formula  symmetry  theory  remark  result
NbRh2  Cmmm  PET-OMat-S (machine-learned potential)  without LO-TO splitting  highest zone-center phonon frequency 231 cm⁻¹
IrSi  P4/nmm  LDA  -  density of states within about 0.2 eV of the Fermi level 0.612 states/eV per atom; mean Fermi velocity 4.975 10⁵ m/s
TiTaC  Pmmn  PET-MAD-S 1.6 (machine-learned potential)  -  shear modulus (Hill average) 96.67 GPa; Young's modulus (Hill average) 248.8 GPa; Poisson's ratio (Hill average) 0.287; longitudinal speed of sound in a polycrystal 5.692 km/s; transverse speed of sound in a polycrystal 3.113 km/s; elastic Debye temperature 435.5 K
Zn2CdMgO4  I-42m  PBEsol  -  hole mass (harmonic mean over directions) 0.534 m_e; shear modulus (Hill average) 33.40 GPa; Young's modulus (Hill average) 92.13 GPa; elastic constant C11 152.4 GPa; elastic constant C12 118.1 GPa